Simulation summary

Calculations on CuIn5 (I4/mcm) with rMS-RPBEl yield a DOS near EF (about ±0.4 eV) of 0.376 states/eV per atom. With GGA-PBEsol, we obtain for a substitutional lithium impurity at the cobalt site (Li_Co) in Heusler Co2FeSi (substitution level 1/16) a DOS near EF (about ±0.4 eV) of 1.023 states/eV per atom, a spin polarization near EF of -63.75 %, a total spin moment ms of the cell of 40.5 μ_B and a largest local magnetic moment (spin contribution) of 2.720 μ_B. Calculations on ZrCoSi (P4/nmm) with DFT-LDA yield a DOS near EF (about ±0.4 eV) of 0.735 states/eV per atom. Calculations on RhRu6 (C2/m) with SG4 yield a DOS near EF (about ±0.4 eV) of 1.044 states/eV per atom. Calculations on Pd3AgHg3 (C2/m) with r²SCAN yield a DOS near EF (about ±0.4 eV) of 0.269 states/eV per atom. With r²SCAN, we obtain for a substitutional arsenic impurity at the germanium site (As_Ge) (8-fold site) in CaZn4Ge3 (P4/mmm) (substitution level 1/12) a DOS near EF (about ±0.4 eV) of 0.170 states/eV per atom. Calculations on a neutral tantalum vacancy (V_Ta) in Zr2TaGe2 (P4/mbm) (supercell of 40 atoms) with MS0 yield a DOS near EF (about ±0.4 eV) of 0.507 states/eV per atom. Calculations on NbVW2 (F-43m) with HSE yield a DOS near EF (about ±0.4 eV) of 0.713 states/eV per atom. With DFT-LDA, we obtain for CsRbNbI6 (F-43m) a DOS near EF (about ±0.4 eV) of 0.664 states/eV per atom. With GGA-PBEsol, we obtain for a substitutional copper impurity at the platinum site (Cu_Pt) in HfPtNi4 (F-43m) (substitution level 1/4) a DOS near EF (about ±0.4 eV) of 1.068 states/eV per atom. With MS0, we obtain for Zr3TiSeTe7 (P3m1) (remark: doubtful: the k-mesh, or the interpolation on it, may be too coarse) a DOS near EF (about ±0.4 eV) of 0.351 states/eV per atom. With r2SCAN+SOC, we obtain for neutral zirconium on the scandium site (Zr_Sc) in ScZrZn2 (Fm-3m) (supercell of 32 atoms) a DOS near EF (about ±0.4 eV) of 0.747 states/eV per atom. With HSEsol, we obtain for Ag2InSnTe4 (I-42m) a DOS near EF (about ±0.4 eV) of 0.241 states/eV per atom. Calculations on ordered YSc2PAs1.5Sb0.5 (Cm) with HSE yield a DOS near EF (about ±0.4 eV) of 0.088 states/eV per atom and a mixing enthalpy with respect to C2/m Sc6P2As3Sb and C2/m Y6P2As3Sb of 27.31 meV/atom. With GGA-PBEsol, we obtain for a substitutional copper impurity at the iron site (Cu_Fe) in FeAl2 (P4/mmm) (substitution level 1/8) a DOS near EF (about ±0.4 eV) of 0.543 states/eV per atom, a spin polarization near EF of -16.85 %, a total spin moment ms of the cell of 3.162 μ_B and a largest local magnetic moment (spin contribution) of 1.099 μ_B. Calculations on Ti2NbMn3 (P4/mmm) with DFT-LDA yield a DOS near EF (about ±0.4 eV) of 1.001 states/eV per atom. Calculations on Zr3Pd4P4 (Immm) with optB88-vdW yield a DOS near EF (about ±0.4 eV) of 0.401 states/eV per atom. With r2SCAN+rVV10, we obtain for Nb substituting for La in La2BiO2 (I4/mmm) (1 in 10) a DOS near EF (about ±0.4 eV) of 0.278 states/eV per atom. Calculations on MgHfNi4 (F-43m) with DFT-LDA yield a DOS near EF (about ±0.4 eV) of 0.750 states/eV per atom. With r²SCAN, we obtain for a substitutional iridium impurity at the cobalt site (Ir_Co) (next to 4 Mn and 8 Ni) in MnFeCo2Ni4 (P4/mmm) (substitution level 1/8) (remark: doubtful: the cell isn't fully relaxed) a DOS near EF (about ±0.4 eV) of 0.608 states/eV per atom, a spin polarization near EF of -42.00 %, a total spin moment ms of the cell of 50.33 μ_B and a largest local magnetic moment (spin contribution) of 3.555 μ_B. Calculations on a substitutional germanium impurity at the lead site (Ge_Pb) in AuCu3-type UPb3 (substitution level 1/24) with GGA-PBEsol (remark: not the ground state) yield a DOS near EF (about ±0.4 eV) of 1.972 states/eV per atom, a spin polarization near EF of 62.33 %, a total spin moment ms of the cell of 19.5 μ_B and a largest local magnetic moment (spin contribution) of 2.247 μ_B. With r²SCAN, we obtain for a neutral In-on-Ru antisite in LaRuIn5 (P4/mmm) (28-atom cell) a DOS near EF (about ±0.4 eV) of 0.406 states/eV per atom. With DFT-LDA, we obtain for In substituting for Pd (11-fold site) in Pd2Si (P31m) (1 in 18) a DOS near EF (about ±0.4 eV) of 0.213 states/eV per atom. Calculations on neutral tungsten on the tantalum site (W_Ta) in ordered TaW0.5Mo0.5 (Fm-3m) (supercell of 32 atoms) with HSE yield a DOS near EF (about ±0.4 eV) of 0.612 states/eV per atom. Calculations on Nb substituting for Ta in Ta2V3Ni (R-3m) (1 in 8) with GGA-PBEsol yield a DOS near EF (about ±0.4 eV) of 1.133 states/eV per atom. With MS0, we obtain for neutral hydrogen in an interstitial position (H_i) in Sr2Pt3Sn (R-3m) (supercell of 24 atoms) a DOS near EF (about ±0.4 eV) of 0.423 states/eV per atom. With GGA-PBEsol, we obtain for a substitutional zinc impurity at the copper site (Zn_Cu) in ZrCuSi (Pnma) (substitution level 1/8) a DOS near EF (about ±0.4 eV) of 0.426 states/eV per atom. Calculations on Rh substituting for Ti in gamma-TiAl (P4/mmm) (25% Rh) with HSE12+SOC yield a DOS near EF (about ±0.4 eV) of 0.437 states/eV per atom. With GFN1-xTB (tight binding), we obtain for a neutral Si interstitial in Ge5Si4C (Cm) (30-atom cell) a DOS near EF (about ±0.4 eV) of 0.257 states/eV per atom. With HISS, we obtain for a substitutional titanium impurity at the yttrium site (Ti_Y) in Mg2YAg (Cmcm) (substitution level 1/8) a DOS near EF (about ±0.4 eV) of 0.465 states/eV per atom, a spin polarization near EF of -1.67 % and a largest local magnetic moment (spin contribution) of 1.690 μ_B. Calculations on neutral copper on the aluminum site (Cu_Al) (next to 8 Al, 1 Mo and 3 Ta) in TaMoCuAl8 (Cm) (supercell of 33 atoms) with r²SCAN yield a DOS near EF (about ±0.4 eV) of 0.259 states/eV per atom. Calculations on ScGe (scandium monogermanide) (Cmcm) with GGA-PBEsol yield a DOS near EF (about ±0.4 eV) of 0.509 states/eV per atom.